ordered Cd0.25Hg0.25Zn0.5Se in P1, no. 1 was studied in HISS, where its calculated largest energy gap near the Fermi level equals 1.585 eV and its calculated E_LUMO − E_HOMO equals 1.585 eV. An arsenic substitutional on magnesium in orthorhombic MgSiO3 perovskite (1 in 8) was studied in GGA-PBEsol, where its calculated largest energy gap near the Fermi level equals 2.738 eV and its calculated E_LUMO − E_HOMO equals 0.806 eV. Experimentally, undoped MgSiO3 (enstatite, Pbca) has a band gap of 8.8 eV (300 K, normal-incidence specular reflectance).